Formula; System; Functional; Result
cubic Y2O3; Ca-for-Y substitution next to a F-for-O substitution, charge state +1, total spin 1/2, Y site with CN = 6 (avg. Y–O 2.28 Å), point group ≈ C1; DD-PBE0 on HSE06 geometries; "total net spin on calcium atoms 0.00 electrons; total net spin on fluorine atoms 0.00 electrons; total net spin on oxygen atoms 1.02 electrons; total net spin on yttrium atoms -0.02 electrons"
GaN; Ca-for-Ga substitution next to a Sc-for-Ga substitution, q = +1, S = 1, approx. Cs point group; PBEsol on HSE06 geometries; "total net spin on calcium atoms 0.06 electrons; total net spin on gallium atoms 0.00 electrons; total net spin on nitrogen atoms 1.94 electrons; total net spin on scandium atoms 0.00 electrons"